Computed values

A silver substitutional on copper (AgCu) (next to 10 Cu and 2 Ti) in TiCu8 [I4/mmm] (substituted fraction x = 1/24) was studied in r2SCAN-L, where its density of states within about 0.4 eV of the Fermi level equals 0.654 states/eV per atom.

Gd substituting for Lu in scheelite-type LuVO4 [I41/a] (1 in 4) was studied in HSEsol, where its calculated widest gap near the Fermi level equals 4.381 eV, its calculated gap between filled and empty levels equals 4.381 eV, its net spin moment of the cell equals 7 μB and its largest spin moment on one atom equals 6.886 μB. When undoped LuVO4 (I41/amd) is measured, the band gap is 3.8 eV (single crystal).

A 2D slab of Mn2GeBr6 [C2/m] (2-layer slab) was studied in rMS-RPBEl, where its electron affinity equals 3.57 eV.

Within PBEsol, the (1 1 0) surface of FeCo4Al5 [P4/mmm] (d_slab = 8.0 Å) is found to have a magnetic moment of 0.19 μB/atom.

Within PBEsol, NaMg2AlSe4 [I-42m] is found to have a density of 3.295 g/cm³, a mean distance to the nearest neighbour of 2.491 Å, a lattice constant a of 6.296 Å, a lattice constant c of 10.54 Å and a mean distance from Se to its 4 nearest neighbours of 2.595 Å.

Within rVV10, AuSb2S2 [P-1] is found to have a lattice constant a of 3.934 Å, a lattice constant b of 7.384 Å and a lattice constant c of 9.180 Å.

CsAuO [I4/mmm] was studied in LDA (remark: doubtful: it includes the strain energy of another functional's geometry), where its formation energy equals -0.97 eV/atom.

K8Na4P2BiSb [Imm2] was studied in PBEsol, where its energy of mixing from K4Na2PSb and K4Na2PBi in the P-6m2 structure equals 0.200 meV/atom.

Within vdW-DF, Co6Pd [P-3m1] is found to have a formation energy of 0.05 eV/atom.

Within TASK, a sheet of Na2H6PtO6 [P-3] (2 layers) is found to have an ionization potential of 4.75 eV.

Ag3I2ClBr6 [C2/m] was studied in PBEsol, where its formation energy equals -0.32 eV/atom.

Within r2SCAN, P substituting for O (next to 2 Ti and 1 V) in WTi2VO8 [Cmmm] (1 in 16) (remark: not the ground state) is found to have a substitution energy of 6.70 eV.

Within PBEsol, Cd2Zn4S3Se3 [Cm] is found to have an electron effective mass of 0.11 m_e.

Within r2SCAN+D3(BJ), the neutral oxygen interstitial (O_i) in ScPd14Ag [P4/mmm] (32-atom supercell, referenced to the pure elements) is found to have a formation energy of -0.01 eV.

Within vdW-DF-cx, Al3BN2P2 [P3m1] (remark: doubtful: it includes the strain energy of another functional's geometry) is found to have a formation energy of -0.80 eV/atom.

Zn6S5Te [C2] was studied in PBEsol, where its transverse speed of sound in a polycrystal equals 2.652 km/s and its elastic Debye temperature equals 322.5 K.

Within PBEsol, a zinc substitutional on gallium (ZnGa) in ScGaAl [P-6m2] (substituted fraction x = 1/12) is found to have a substitution energy of 0.17 eV.

A silicon substitutional on aluminum (SiAl) (14-fold site) in ScTiNi4Al2 [P4/mmm] (substituted fraction x = 1/8) was studied in HSE06, where its substitution energy equals -0.09 eV.

The (0 1 0) surface of CdZn3S3Te [Cm] (d_slab = 9.9 Å) was studied in HSE06, where its mean distance to the nearest neighbour equals 2.379 Å, its distance between the film's outermost nuclei equals 9.268 Å and its shortest distance between two atoms equals 2.272 Å.

The (010) surface of Au9Sn [C2/m] (4.2 Å film) was studied in PBEsol, where its density of states within about 0.2 eV of the Fermi level equals 0.365 states/eV per atom.

Pd4Pt2AlIn [I4/mmm] was studied in SevenNet-0 (machine-learned potential), where its volume equals 15.8 Å³/atom.

Within r2SCAN+rVV10, a platinum substitutional on tin (PtSn) in pyrite-type SnO2 (substituted fraction x = 1/16) is found to have a calculated widest gap near the Fermi level of 1.346 eV and a calculated gap between filled and empty levels of 1.346 eV. In experiments on undoped SnO2 (rutile, P42/mnm), the band gap is 3.5 eV.

Within HSE06, the (001) surface of Ag8Al3 [C2/m] (10.1 Å film) is found to have a work function of 4.12 eV.

Within r2SCAN, Li substituting for Mg in Mg3RhPd2Ga3 [P-62m] (1 in 9) is found to have a lattice constant a of 7.266 Å, a lattice constant c of 3.127 Å, a mean distance from the doped site to its 13 nearest neighbours of 2.870 Å and a change in volume per atom of -0.751 %.